compound  symmetry  system  functional  remark  result
acetylacetone (enol) adsorbed on β-Si3N4(0001) with 6.0 F and 6.0 NH per nm²  -  molecular adsorbate, areal density 0.67 nm⁻²  r²SCAN+rVV10  -  nearest nonbonded approach of adsorbate H to surface F 2.23 angstrom; maximum adsorption-induced O–H bond length change -0.023 angstrom
4H-SiC(000-1) slab with one H atom bonded to each top-layer C atom  -  surface C atom (bonded to 3 Si, and to O of the adsorbate; level with the adsorbate-free surface's top heavy atom) beside reacted atomic O (turned into OH (with H from the slab, on C)), θ = 1.02 nm⁻²  r²SCAN on r²SCAN+rVV10 geometries  other products may be lower  ground-state Bader charge of C -1.56 e; final-state partial charge on C from Bader analysis, including the charge of the core hole -1.48 e
gas-phase abstraction reaction of ScCl3 with SiCl3 to give ScCl2 and SiCl4  -  -  PBE0-D3(BJ) on a saddle from the learned potential OrbMol-v2  not checked against measurements; DFT didn't confirm this saddle  electronic energy of the doublet transition state relative to the separated reactants -34.5 kJ/mol
AlP (aluminum monophosphide)  F-43m  perfect dislocation with an angle of 60° between Burgers vector and line direction, Burgers vector 1/2⟨110⟩, line along ⟨110⟩, glide plane (111), core structure: glide set, with a 5/7 ring and a single period, dipole array with cores 19 Å apart  HSE06 on r²SCAN geometries  this method missed its lab check  highest occupied level relative to the bulk VBM, over both cores (bulk band gap 2.28 eV) 0.65 eV; LUMO energy above the bulk valence-band edge, both cores considered, with a bulk bandgap of 2.28 eV 1.85 eV
hydroxylated m-ZrO2(-111) with 4.5 bridging OH/nm²  -  reaction O-H* + MoO2Cl2 → O-MoO2Cl* + HCl at a full inhibitor layer of butanethiol (bound by BuSH + OH* → C4H9S* + H2O; 3.0 per nm²), less one molecule per cell,, 1.33 nm² surface unit cell, gas-phase pressure of 10 Pa  transition-state theory on optB88-vdW//r²SCAN+rVV10  not checked against measurements; from a constrained structure, not a true saddle; the products lie above the transition state; with estimated vibrations  Arrhenius activation energy E_a with the adsorbed state as initial state, T = 400 °C 1.23 eV; decadic logarithm of the rate coefficient in s⁻¹ for reaction out of the adsorbed state at 400 °C 4.0; log10 of the fraction of impinging molecules that react at 400 °C -0.1
2H-aluminium nitride  -  vacancy–vacancy defect pair (V_Al–V_N), charge +3, spin 3/2, about Cs symmetry, nucleus: Al with 4 N at 1.87 to 1.89 Å, 1.89 Å from the atom with the most spin, mean of 2 alike, the lower in isotropic coupling's size of 2 such  HSE06  a state with opposed spins is lower; the ground state is unsure; the isotropic part lacks core polarization  smallest-magnitude principal value of the ²⁷Al hyperfine tensor -8.59 MHz; ²⁷Al principal hyperfine constant A_ii (middle in magnitude) -9.56 MHz; largest-magnitude principal value of the ²⁷Al hyperfine tensor -9.68 MHz
ring cleavage of cyclo[SiSiSi]* to give SiSiSi* on the (10-15) facet of Ru  -  -  optB88-vdW//rev-vdW-DF2  the same calculation in rev-vdW-DF2 missed its lab check; an adsorbate's atoms are at most weakly bonded to each other  reaction barrier measured from the adsorbed reactant 0.89 eV
Sc adatom on the Al-terminated (100) surface of CsCl-type ScAl  -  without reconstruction, thermodynamically most stable termination  PBEsol + transition-state theory with r²SCAN vibrations  the same calculation in r2SCAN missed its lab check on pure metals' adatoms; its lowest form is Sc on Al's site plus Al adatom  log10[D_defect (cm²/s)] at T = 300 °C -9.3; common logarithm of the surface mass-transport product δD (cm³/s) in stoichiometric material at 100 °C -30.4; common logarithm of the surface mass-transport product δD (cm³/s) in stoichiometric material at 300 °C -22.9; common logarithm of the surface mass-transport product δD (cm³/s) in stoichiometric material at 400 °C -20.9